compound & space group & functional & result \\
\hline
KMnRhS3 & R3m, rhombohedral & r²SCAN & magnetisation with spins free to turn 0.00 T; net moment per magnetic atom with spins free to turn 0.00 μB \\
Mn2Ir & Pnma, orthorhombic & r²SCAN & magnetisation with spins free to turn 0.00 T; lead of the lowest order, collinear or not, over parallel spins 369 meV per magnetic atom \\
FeF3 & P6/mmm, hexagonal & r2SCAN+U & magnetisation with spins free to turn 0.00 T; lead of the lowest order, collinear or not, over parallel spins 132 meV per magnetic atom \\
TlMnScSe3 & R3m, rhombohedral & r²SCAN & magnetisation with spins free to turn 0.00 T; net moment per magnetic atom with spins free to turn 0.00 μB \\
BaLaFe3O7 & Cmm2 & r2SCAN+U & magnetisation with spins free to turn 0.00 T; net moment per magnetic atom with spins free to turn 0.00 μB \\
TlFeSe2 & P3m1, trigonal & r²SCAN & magnetisation with spins free to turn 0.00 T; net moment per magnetic atom with spins free to turn 0.00 μB \\
tetragonal Mn2B & - & r²SCAN & magnetisation with spins free to turn 0.00 T; lead of the lowest order, collinear or not, over parallel spins 365 meV per magnetic atom \\
NaMnF3 & R3m, rhombohedral & r2SCAN+U & magnetisation with spins free to turn 0.00 T; net moment per magnetic atom with spins free to turn 0.00 μB \\
NbFeB & P-62m & r²SCAN & magnetisation with spins free to turn 0.00 T; lead of the lowest order, collinear or not, over parallel spins 148 meV per magnetic atom \\
LuMnFeO4 & R3m, rhombohedral & r2SCAN+U & magnetisation with spins free to turn 0.00 T; net moment per magnetic atom with spins free to turn 0.00 μB \\